Calculations on Rb₃AlF₆ (space group Fm3̄m) with DFT (PBE) yield a calculated minimum direct energy gap of 6.11 eV.
With hybrid DFT (HSE06), we obtain for Rb2KScF6 (space group I4/m) a calculated minimum direct energy gap of 8.88 eV.
Calculations on CoScI₄F (space group P4̄2c) with r2SCAN+U yield a calculated minimum direct energy gap of 2.16 eV.
With hybrid DFT (HSE06), we obtain for CsTaSe₅ (space group C2) a calculated minimum direct energy gap of 0.89 eV.
Calculations on Ca2TiF6 (space group Immm) with hybrid DFT (HSE06) yield a calculated minimum direct energy gap of 3.35 eV.
With hybrid DFT (HSE06), we obtain for KAuO₂ (space group Pmmm) a calculated minimum direct energy gap of 3.41 eV.
Calculations on NaSr5Sn2Bi (space group Imm2) with DFT (PBE) yield a calculated minimum direct energy gap of 0.60 eV.
With r2SCAN+rVV10, we obtain for Te₂S₃ (space group Pnma) a calculated minimum direct energy gap of 0.34 eV.
With hybrid DFT (HSE06), we obtain for Na4CaO3 (space group P-1) a calculated minimum direct energy gap of 3.69 eV.
With hybrid DFT (HSE06), we obtain for Sr₂MgF₆ (space group P3̄m1) a calculated minimum direct energy gap of 9.41 eV, a mass per unit volume of 4.55 g/cc and an E_hull (compound itself excluded from the hull) of 95 meV atom⁻¹.
With DFT (r2SCAN), we obtain for Li₄MnOCl₄ (space group P3m1) a calculated minimum direct energy gap of 1.66 eV.
Calculations on BaCdO₂ (space group P3₁21) with r2SCANh yield a calculated minimum direct energy gap of 2.85 eV, a mass per unit volume of 6.00 g/cc and an E_hull (compound itself excluded from the hull) of 64 meV atom⁻¹.
Calculations on Mg₄Se₃ (space group P4̄3m) with r2SCANh yield a calculated minimum direct energy gap of 1.24 eV, a mass per unit volume of 2.98 g/cc and an E_hull (compound itself excluded from the hull) of 227 meV atom⁻¹.
Calculations on RbF₂ (space group I4/mmm) with PBE0 yield a calculated minimum direct energy gap of 5.32 eV, a mass per unit volume of 3.36 g/cc and an E_hull (compound itself excluded from the hull) of -42 meV atom⁻¹.
With r2SCAN+rVV10, we obtain for RbPdAuS₂ (space group Fddd) (without spin polarization) a calculated minimum direct energy gap of 1.58 eV.
With r2SCAN+U+rVV10, we obtain for LiTl2FeCl6 (space group R-3m) a calculated minimum direct energy gap of 2.12 eV.
With hybrid DFT (HSE06), we obtain for OsAsS (space group Fdd2) a calculated minimum direct energy gap of 1.67 eV.
With r2SCAN+D4, we obtain for (SF₂)(SO₂F₂) (space group Cmm2) a calculated minimum direct energy gap of 3.24 eV.
Calculations on Re₃Te₂Cl₅ (space group I4̄) with hybrid DFT (HSE06) yield a calculated minimum direct energy gap of 2.26 eV.
Calculations on Nb₂VO₆ (space group P4₂/mnm) with r2SCAN+rVV10 yield a calculated minimum direct energy gap of 0.16 eV.
With DFT (r2SCAN), we obtain for Fe₃TiTe₄ (space group P4̄3m) a calculated minimum direct energy gap of 0.17 eV.
With r2SCAN+U+rVV10, we obtain for NaMnGeO4 (space group Pnma) a calculated minimum direct energy gap of 1.30 eV.
Calculations on Rb₆La₂I₇Br₅ (space group P1) with r2SCAN+rVV10 yield a calculated minimum direct energy gap of 3.81 eV.
Calculations on Na₂O (space group Pnma) with hybrid DFT (HSE06) yield a calculated minimum direct energy gap of 2.47 eV.